Calculated properties

Sc2PdAg (P4/mmm), (110) surface, 9.4 Å film
functional: r²SCAN
average DOS within approximately ±0.2 eV of the Fermi level: 0.822 states/eV per atom

cubic MgNbCo2 (110) (Fm-3m), film 4.2 angstroms in thickness
functional: LDA
average DOS within approximately ±0.2 eV of the Fermi level: 1.018 states/eV per atom
largest atomic spin magnetic moment: 0.000 μ_B